Simulation summary

Crystal, Space group, System, Functional, Remark, Result
hexagonal niobium disilicide, "P6222, #180", "suspended (10-11)-oriented film, 0.43 nm in thickness,, 11 atomic layers, both faces Si-terminated and cut 0.67 Å above the next Si layer, 300 K, current along [1-210], by projection on atomic spheres", r2SCAN meta-GGA, "the relaxation wasn't fully converged; magnetic here, unlike the bulk, perhaps spuriously; functionals differ widely on its moments; very sensitive to the Fermi level", fraction of the ballistic conductance carried by layer 1 from the top (Si) 3.2 %; fraction of the ballistic conductance carried by layer 2 from the top (Si) 3.4 %; fraction of the ballistic conductance carried by layer 3 from the top (Si) 2.5 %; fraction of the ballistic conductance carried by layer 4 from the top (Si) 3.0 %; fraction of the ballistic conductance carried by layer 5 from the top (Nb) 22.2 %; fraction of the ballistic conductance carried by layer 6 from the top (Nb) 25.0 %
orthorhombic titanium disilicide, "Cmcm, #63", "suspended (110)-oriented film, 1.14 nm in thickness,, 20 atomic layers, both faces Si-terminated and cut 0.40 Å above the next Si layer, 300 K, current along [001], by projection on atomic spheres", r2SCAN meta-GGA, -, fraction of the ballistic conductance carried by layer 1 from the top (Si) 5.0 %; fraction of the ballistic conductance carried by layer 2 from the top (Si) 2.6 %; fraction of the ballistic conductance carried by layer 3 from the top (Si) 4.2 %; fraction of the ballistic conductance carried by layer 4 from the top (Ti) 15.6 %; fraction of the ballistic conductance carried by layer 5 from the top (Ti) 11.5 %; fraction of the ballistic conductance carried by layer 6 from the top (Si) 0.9 %